Simulation summary

## α-quartz silicon(IV) oxide, Sn_Si–F_i, charge 0, spin 1/2, about C1 symmetry, nucleus: F with 1 Sn at 2.02 Å and 1 O at 2.06 Å, part of the defect, 2.06 Å from the atom with the most spin
HSE06 results
remark: HSE06, which gave the structure, may spread the hole too far; in a test radical the isotropic part was over 25% off the all-electron value
isotropic ¹⁹F hyperfine coupling constant: 279 MHz
anisotropic hf coupling A_aniso of ¹⁹F (A∥ = A_iso + 2A_aniso): 518 MHz